Computed values

| crystal | space group | system | method | remark | result | expt. |
|---|---|---|---|---|---|---|
| bcc Fe | Im-3m | - | DFT-PBE | - | density of electronic states g(E) within roughly 0.2 eV on either side of the Fermi level 0.964 states/eV per atom; mean Fermi velocity ⟨vF⟩ 3.931 10⁵ m/s; spin polarisation of the electronic states near the Fermi level 47.49 %; GH 87.90 GPa; isotropic Young's modulus in the Voigt–Reuss–Hill (VRH) scheme 228.9 GPa; second-order elastic constant C11 276.2 GPa | shear modulus 82 GPa (polycrystal, electrolytic), Young's modulus 207 GPa (ingot iron), C11 237 GPa (α, single crystal) |
| HfMo2Ta | P4/mmm, tetragonal | - | DFT-r2SCAN | - | ΔEf -0.07 eV/atom | - |
| F6FeK3 | Fm-3m, cubic | - | DFT-PBEsol | doubtful | electron effective mass 9.09 m_0 | - |
| As2PSc2Tl | P-6m2, hexagonal | - | DFT-r2SCAN | doubtful: it includes the strain energy of another functional's geometry | ΔEf -0.58 eV/atom | - |
| Ga3SSeTe | - | sheet, in-plane εxx = εyy = +0.75% | DFT-r2SCAN | - | energy relative to the unstrained structure 0.908 meV/atom; average in-plane stress σ2D (+ tensile, − compressive) 0.708 N/m; hole effective mass mh* harmonically averaged over directions 2.821 m_0 | - |
| Ag8AlCu7 | P3m1, trigonal | +0.75% axial strain in the [11-20] direction | PET-OMat-S (machine-learned potential) | - | energy relative to the unstrained structure 0.203 meV/atom; stress along the uniaxial loading direction (positive for tension) 0.566 GPa | - |
| BFeTa | P-62m, hexagonal | - | MS2 | doubtful: it includes the strain energy of another functional's geometry | ΔEf -0.55 eV/atom | - |
| MoS2Te2W | P-6m2, hexagonal | - | DFT (LDA) | without LO-TO splitting | top zone-centre optical mode 404 1/cm | - |
| CdBr2 | - | sheet | DFT (LDA) | - | hole effective mass mh* harmonically averaged over directions 0.760 m_0 | - |
| L12 Al3Y | - | - | DFT (LDA) | - | second-order elastic constant C44 69.52 GPa; Poisson's ratio (Hill) 0.183; aggregate compressional wave velocity VP 6.759 km s⁻¹; polycrystalline transverse sound velocity 4.208 km s⁻¹; Debye characteristic temperature from elastic data 523.1 K | - |
| ScZn2 | I41/amd, tetragonal | - | DFT-PBE | doubtful | unit-cell parameter c 23.14 angstrom | - |
| AuC2MnO6 | R-3, rhombohedral | P = 10 GPa | PW91 | - | density of electronic states g(E) within roughly 0.2 eV on either side of the Fermi level 0.342 states/eV per atom; spin polarisation of the electronic states near the Fermi level 99.89 %; largest local magnetic moment (spin contribution) 3.910 Bohr magnetons | - |